| Formula | Space group | Case | Theory | E_vac − E_F [eV] |
|---|---|---|---|---|
| WMoN | R3m | (11-20) surface, 5.7 Å film | DFT (r2SCAN) | 4.09 |
| CNb2S2 | - | isolated sheet | DFT (LDA) | 5.82 |
| CoGeNiSi3(11-20) surface | R3m | 7.7 Å film | DFT (PBEsol) | 4.96 |
| N3NbZr2(10-10) surface | P-3m1 | 11.0 Å film | DFT (PBEsol) | 3.81 |